Calculated properties

compound	space group	functional	remark	mixing enthalpy with respect to Immm Sc2ZrPt3 and Immm Sc2ZrPd3 [meV/atom]
Sc2ZrPdPt2	C2/c	DFT (PBEsol)	doubtful: the cell and its end members may not have kept one structure	0.673